Task: estimate the r2SCAN+rVV10 result for GaN(0001) with every outermost Ga singly capped (OH:H2O = 3:1), after adsorptive uptake of 3.8 HF nm⁻² (cell area 1.05 nm²) (remark: a rebuilt layer, which a real surface needn't reach; from a provisional projection; the polar slab has an unscreened field; the starting surface has a lower form).
Answer: back-bond strength as mean ICOHP before modification, N–Ga bonds that stay intact at surface N bonding to 1 added H -5.79 eV and mean ICOHP of the intact N–Ga back bonds after modification, for surface N bonded to 1 added H -5.60 eV

Task: estimate the r2SCAN+rVV10 result for initially clean In0.5Ga0.5As(110) after adsorption of 4.1 Cl atoms per nm² (cell area 1.46 nm²) (remark: a rebuilt layer, which a real surface needn't reach; from a provisional projection; the alloy is an ordered stand-in).
Answer: back-bond strength as mean ICOHP before modification, As–Ga bonds that stay intact at surface As bonding to 1 added Cl -5.09 eV and mean ICOHP of the intact As–Ga back bonds after modification, for surface As bonded to 1 added Cl -4.48 eV